DFT results

Task: estimate the LDA on r²SCAN+rVV10 geometries result for a free-standing (-111) slab of monoclinic (P21/c) Hf0.5Zr0.5O2 with 2 cation layers (Hf/Zr in alternate layers, double-sided adsorption, 4 H2O per side, cell area 44 Å²) (remark: not checked against measurements; some molecules are loosely bound and turn easily; sensitive to the arrangement of H).
Answer: absolute electrostatic potential energy difference between the vacuum regions on either side of the slab 0.01 eV

Q: What does PBEsol on r²SCAN+rVV10 geometries give for a free-standing (001) film of 8 cation layers cut from tetragonal (P42/nmc) HfO2 (indexed on a 3.6 × 3.6 × 5.2 Å cell, with 2 H2O taken up on each face per 25 Å² cell) (remark: not checked against measurements; it may have no barrier to the lower form; sensitive to the arrangement of H; only metastable)?
A: The absolute electrostatic potential energy difference between the vacuum regions on either side of the slab is 0.00 eV.

Task: estimate the LDA on r²SCAN+rVV10 geometries result for a free-standing (-101) slab of monoclinic (P21/c) ZrO2 with 8 cation layers (HF adsorbed on both faces, 1 per 35 Å² on each) (remark: not checked against measurements; sensitive to the arrangement of H).
Answer: absolute electrostatic potential energy difference between the vacuum regions on either side of the slab 0.00 eV

Q: What does r²SCAN on r²SCAN+rVV10 geometries give for a substrate-free TiO2 film (tetragonal rutile, P42/mnm) with (101) orientation and 6 layers of cations ((2×1) cell, 2 NH3(ads)/50 Å² on each side) (remark: not checked against measurements; sensitive to the arrangement of H)?
A: The absolute electrostatic potential energy difference between the vacuum regions on either side of the slab is 0.00 eV.

Task: estimate the PBEsol on r²SCAN+rVV10 geometries result for a free-standing (100) film of 6 cation layers cut from rutile (P42/mnm) SnO2 (2×1 cell, with 2 HF taken up on each face per 30 Å² cell) (remark: not checked against measurements; sensitive to the arrangement of H).
Answer: absolute electrostatic potential energy difference between the vacuum regions on either side of the slab 0.00 eV

Q: What does LDA on r²SCAN+rVV10 geometries give for an unsupported (010) thin film of β-phase (C2/m) Ga2O3 with a thickness of 10 cation layers (Miller indices referred to a 12.2 × 3.0 × 5.8 Å cell, 7 HF adsorbed per 69 Å² surface cell on each side) (remark: not checked against measurements; sensitive to the arrangement of H)?
A: The absolute electrostatic potential energy difference between the vacuum regions on either side of the slab is 0.00 eV.

Q: What does LDA on r²SCAN+rVV10 geometries give for a free-standing α-Al2O3(11-20) slab (corundum, R-3c) with 6 cation layers (Miller indices referred to a 4.8 × 4.8 × 13.0 Å cell, 4 HF adsorbed per 36 Å² surface cell on each side) (remark: not checked against measurements; some molecules are loosely bound and turn easily; sensitive to the arrangement of H)?
A: The absolute electrostatic potential energy difference between the vacuum regions on either side of the slab is 0.01 eV.

Task: estimate the r²SCAN on r²SCAN+rVV10 geometries result for a wurtzite GaN (10-10) slab model (space group P63mc, 6 cation layers, no substrate) ((2×1) cell, 2 NH3(ads)/33 Å² on each side) (remark: not checked against measurements; sensitive to the arrangement of H).
Answer: absolute electrostatic potential energy difference between the vacuum regions on either side of the slab 0.00 eV